Formula; Space group; Functional; Result
Zn2Ir2Co2TaTi; P-4m2, #115; r²SCAN; "shear modulus 76.1 GPa; elastic modulus (E) 204 GPa; transverse contraction ratio 0.34; density ρ 13 g/cc; inverse volume compressibility 213 GPa; universal anisotropy factor AU 2.0"
C13H12Cl2O6Zn; P-1, #2; r2SCAN + SOC; electronic band gap at the r2SCAN+SOC level 2.59 eV